polar orthorhombic (Pca21) ZrO2 with Ga on 3.12% of the cation sites and Nb on 3.12% of the cation sites, stress-free, one quasi-random Zr30GaNbO64 cell, lowest unconstrained path found for polarization reversal in 32 formula units
functional: r²SCAN+rVV10
remark: not checked against measurements
polarization switching barrier: 21.2 meV per formula unit

Pca2₁ ZrO₂ with Ge on 6.25% of cation sites, the dopants filling neighbouring cation planes one after another along b, homogeneous switching, Pca2_1 → Pbcm → Pca2_1 with O crossing the cation planes, stress-free Zr₃₀Ge₂O₆₄ cell
functional: PBEsol
remark: not checked against measurements
polarization switching barrier: 178.1 meV per formula unit
energy offset of the reversed-polarization state from the starting state, without dopant migration: 15.4 meV per formula unit
half of the polarisation reversal 2P_s along the c-axis: 75.0 μC/cm²

wurtzite-type GaN with scandium substituted on 12.5% of the cation sites, stress-free, single Ga₄₂Sc₆N₄₈ special quasirandom structure, lowest-barrier path found without constraints for polarization reversal in 48 formula units
functional: PBEsol
remark: not checked against measurements
polarization switching barrier: 99.5 meV per formula unit

polar orthorhombic (Pca2_1) HfO₂, Al on 12.5% of cation sites, Ce on 6.25% of cation sites, compensating O vacancies on 3.12% of O sites, stress-free cell, one SQS of composition Hf₂₆Al₄Ce₂O₆₂, uniform +P to -P reversal, polar ↔ spacer layers
functional: LDA
remark: not checked against measurements
polarization switching barrier: 29.2 meV per formula unit
energy offset of the reversed-polarization state from the starting state, without dopant migration: 11.7 meV per formula unit
half of the polarisation reversal 2P_s along the c-axis: 41.3 μC/cm²

polar orthorhombic (Pca2_1) Hf₀.₅Zr₀.₅O₂, Y on 6.25% of cation sites, Sc on 6.25% of cation sites, compensating O vacancies on 3.12% of O sites, zero external stress, single Hf₁₄Zr₁₄Y₂Sc₂O₆₂ SQS cell, concerted ferroelectric switching via tetragonal geometry
functional: r²SCAN+rVV10
remark: not checked against measurements; the polar phase is strongly distorted; probably an upper bound
polarization switching barrier: 25.5 meV per formula unit

wurtzite-type GaN with boron substituted on 16.7% of the cation sites, (0001) film, 0% biaxial strain, one Ga₄₀B₈N₄₈ SQS, lowest-barrier unconstrained switching path found, 48 f.u.
functional: r2SCAN
remark: not checked against measurements
polarization switching barrier: 104.2 meV per formula unit

wurtzite-type GaN with gadolinium substituted on 41.7% of the cation sites, σ = 0, Ga₂₈Gd₂₀N₄₈ SQS (one configuration), homogeneous P reversal, wurtzite → h-BN-like → inverted wurtzite
functional: HSE06 on r²SCAN+rVV10 geometries
remark: not checked against measurements
polarization switching barrier: 202.3 meV per formula unit

wurtzite GaN with Sc on 33.3% of the cation sites, (0001) film at +2% biaxial strain, one quasi-random Ga32Sc16N48 cell, uniform polarization reversal through the layered hexagonal structure
functional: r2SCAN
remark: not checked against measurements
polarization switching barrier: 226.0 meV per formula unit
energy offset of the reversed-polarization state from the starting state, without dopant migration: 0.7 meV per formula unit

HfO₂ (polar orthorhombic, No. 29) doped with La on 12.5% of cation sites and F on 6.25% of anion sites, stress-free cell, one SQS of composition Hf₂₈La₄O₆₀F₄, uniform +P to -P reversal, polar ↔ spacer layers
functional: r²SCAN+rVV10
remark: not checked against measurements; another path to the same state is lower
polarization switching barrier: 95.7 meV per formula unit

wurtzite-type GaN with lanthanum substituted on 16.7% of the cation sites, stress-free, single Ga₄₀La₈N₄₈ special quasirandom structure, lowest-barrier path found without constraints for polarization reversal in 48 formula units
functional: PBEsol
remark: not checked against measurements
polarization switching barrier: 62.9 meV per formula unit

Pca2₁ Hf₀.₂₅Zr₀.₇₅O₂ with 3.12% Ce on the cation sites, stress-free cell, one SQS of composition Zr₂₄Hf₇CeO₆₄, uniform +P to -P reversal, polar ↔ spacer layers
functional: r²SCAN+rVV10
remark: not checked against measurements; another path to the same state is lower
polarization switching barrier: 99.7 meV per formula unit

Pca2_1 ZrO₂ with 12.5 cat.% Y filling consecutive cation layers one by one along the a axis and compensating V_O on 3.12% of O sites, Zr₂₈Y₄O₆₂ cell at zero stress, coherent polarization reversal via the tetragonal structure
functional: PBEsol
remark: not checked against measurements; the polar phase is strongly distorted; includes an atom's hop to another site
polarization switching barrier: 12.0 meV per formula unit
energy offset of the reversed-polarization state from the starting state, without dopant migration: 0.0 meV per formula unit

wurtzite-type ZnO with beryllium substituted on 50% of the cation sites, stress-free, single Zn₂₄Be₂₄O₄₈ special quasirandom structure, lowest-barrier path found without constraints for polarization reversal in 48 formula units
functional: r2SCAN
remark: not checked against measurements
polarization switching barrier: 33.9 meV per formula unit

polar Pca2₁ phase of ZrO₂ with 3.12 cat.% La and 3.12 cat.% Ta, stress-free cell, one SQS of composition Zr₃₀LaTaO₆₄, uniform +P to -P reversal, polar ↔ spacer layers
functional: r2SCAN
remark: not checked against measurements; the saddle didn't fully converge; another path to the same state is lower
polarization switching barrier: 64.6 meV per formula unit

wurtzite-type Al₀.₇₅Sc₀.₂₅N with yttrium substituted on 8.33% of the cation sites, (0001) film, +2% biaxial strain, one Al₃₂Sc₁₂Y₄N₄₈ SQS, lowest-barrier unconstrained switching path found, 48 f.u.
functional: LDA
remark: not checked against measurements
polarization switching barrier: 49.6 meV per formula unit

wurtzite-type AlN with scandium substituted on 41.7% of the cation sites, biaxially strained (+2%) (0001) film, single Al₂₈Sc₂₀N₄₈ SQS, coherent polarization reversal through the layered hexagonal phase
functional: HSE06 on r²SCAN+rVV10 geometries
remark: not checked against measurements
polarization switching barrier: 66.9 meV per formula unit

polar orthorhombic (Pca2_1) Hf₀.₅Zr₀.₅O₂, Y on 3.12% of cation sites, Gd on 3.12% of cation sites, compensating O vacancies on 1.56% of O sites, stress-free cell, one SQS of composition Hf₁₅Zr₁₅YGdO₆₃, uniform +P to -P reversal, polar ↔ spacer layers
functional: r2SCAN
remark: not checked against measurements
polarization switching barrier: 48.1 meV per formula unit
energy offset of the reversed-polarization state from the starting state, without dopant migration: 15.9 meV per formula unit
half of the polarisation reversal 2P_s along the c-axis: 46.4 μC/cm²

Pca2₁ HfO₂ with 6.25% Ce on the cation sites, stress-free cell, one SQS of composition Hf₃₀Ce₂O₆₄, uniform +P to -P reversal, polar ↔ spacer layers
functional: HSE06 on r²SCAN+rVV10 geometries
remark: not checked against measurements; may be too low, as this method's own top may lie elsewhere; another path to the same state is lower
polarization switching barrier: 40.2 meV per formula unit

wurtzite GaN alloyed with Ca and Zr at 12.5% and 12.5% of the cation sites, respectively, stress-free, single Ga₃₆Ca₆Zr₆N₄₈ special quasirandom structure, lowest-barrier path found without constraints for polarization reversal in 48 formula units
functional: LDA
remark: not checked against measurements
polarization switching barrier: 73.9 meV per formula unit

V-doped polar orthorhombic (Pca2_1) HfO₂ with V on 12.5% of the cation sites and compensating vacancies on 3.12% of the cation sites, stress-free, single Hf₂₇V₄O₆₄ special quasirandom structure, lowest-barrier path found without constraints for polarization reversal in 32 formula units
functional: PBEsol
remark: not checked against measurements
polarization switching barrier: 38.0 meV per formula unit

polar orthorhombic (Pca21) Hf0.5Zr0.5O2 with Pb on 9.38% of the cation sites and compensating vacancies on 4.69% of the O sites, stress-free, one quasi-random Zr15Hf14Pb3O61 cell, lowest unconstrained path found for polarization reversal in 32 formula units
functional: LDA
remark: not checked against measurements
polarization switching barrier: 38.8 meV per formula unit

Pca2₁ HfO₂ with 25% Ti on the cation sites, σ = 0, Hf₂₄Ti₈O₆₄ SQS (one configuration), homogeneous P reversal through Pbcm, O anions traversing the metal planes
functional: HSE06 on r²SCAN+rVV10 geometries
remark: not checked against measurements
polarization switching barrier: 143.0 meV per formula unit

polar orthorhombic (Pca21) Hf₀.₅Zr₀.₅O₂ with La on 6.25% of the cation sites and compensating vacancies on 1.56% of the O sites, stress-free cell, one SQS of composition Hf₁₅Zr₁₅La₂O₆₃, uniform +P to -P reversal, polar ↔ spacer layers
functional: PBEsol
remark: not checked against measurements
polarization switching barrier: 48.5 meV per formula unit
energy offset of the reversed-polarization state from the starting state, without dopant migration: 26.8 meV per formula unit
half of the polarisation reversal 2P_s along the c-axis: 46.5 μC/cm²

wurtzite-type Al₀.₇₅Sc₀.₂₅N with gallium substituted on 16.7% of the cation sites, biaxially strained (-1%) (0001) film, single Al₂₈Sc₁₂Ga₈N₄₈ SQS, coherent polarization reversal through the layered hexagonal phase
functional: r2SCAN
remark: not checked against measurements
polarization switching barrier: 410.0 meV per formula unit
energy offset of the reversed-polarization state from the starting state, without dopant migration: 4.7 meV per formula unit

wurtzite-type GaN with gadolinium substituted on 8.33% of the cation sites, biaxially strained (+2%) (0001) film, single Ga₄₄Gd₄N₄₈ SQS, coherent polarization reversal through the layered hexagonal phase
functional: LDA
remark: not checked against measurements
polarization switching barrier: 417.5 meV per formula unit
energy offset of the reversed-polarization state from the starting state, without dopant migration: 0.4 meV per formula unit

Pca2₁ ZrO₂, (001) film, +2% biaxial strain, homogeneous switching via Pbcm with O crossing the cation planes
functional: r²SCAN+rVV10
remark: not checked against measurements
polarization switching barrier: 137.0 meV per formula unit
half of the polarisation reversal 2P_s along the c-axis: 70.0 μC/cm²

wurtzite-type AlN with boron substituted on 16.7% of the cation sites, stress-free, single Al₄₀B₈N₄₈ special quasirandom structure, lowest-barrier path found without constraints for polarization reversal in 48 formula units
functional: PBEsol
remark: not checked against measurements
polarization switching barrier: 79.1 meV per formula unit

Hf₀.₅Zr₀.₅O₂ (polar orthorhombic, No. 29) doped with Al on 12.5% of cation sites and F on 6.25% of anion sites, zero external stress, single Hf₁₄Zr₁₄Al₄O₆₀F₄ SQS cell, concerted ferroelectric switching via tetragonal geometry
functional: r2SCAN
remark: not checked against measurements; a more distorted form of the stress-free polar phase is lower; the tetragonal structure is distorted
polarization switching barrier: 46.6 meV per formula unit
energy offset of the reversed-polarization state from the starting state, without dopant migration: 34.3 meV per formula unit
half of the polarisation reversal 2P_s along the c-axis: 31.2 μC/cm²

wurtzite-type AlN with scandium substituted on 25% of the cation sites, (0001) film, -1% biaxial strain, one Al₃₆Sc₁₂N₄₈ SQS, lowest-barrier unconstrained switching path found, 48 f.u.
functional: PBEsol
remark: not checked against measurements
polarization switching barrier: 80.0 meV per formula unit

wurtzite AlN alloyed with Mg and Si at 4.17% and 4.17% of the cation sites, respectively, stress-free, single Al₄₄Mg₂Si₂N₄₈ special quasirandom structure, lowest-barrier path found without constraints for polarization reversal in 48 formula units
functional: HSE06 on r²SCAN+rVV10 geometries
remark: not checked against measurements
polarization switching barrier: 89.6 meV per formula unit

polar orthorhombic (Pca21) Hf₀.₅Zr₀.₅O₂ with Mg on 3.12% of the cation sites and compensating vacancies on 1.56% of the O sites, (001) film, 0% biaxial strain, one Zr₁₆Hf₁₅MgO₆₃ SQS, lowest-barrier unconstrained switching path found, 32 f.u.
functional: r2SCAN
remark: not checked against measurements; the path passes a structure below both polar states
polarization switching barrier: 32.7 meV per formula unit

polar orthorhombic (Pca21) HfO2 with Y on 12.5% of the cation sites and Ta on 12.5% of the cation sites, stress-free, one quasi-random Hf24Y4Ta4O64 cell, uniform polarization reversal with oxygen crossing the cation planes, through Pbcm
functional: LDA
remark: not checked against measurements
polarization switching barrier: 149.5 meV per formula unit
energy offset of the reversed-polarization state from the starting state, without dopant migration: 0.3 meV per formula unit
half of the polarisation reversal 2P_s along the c-axis: 67.4 μC/cm²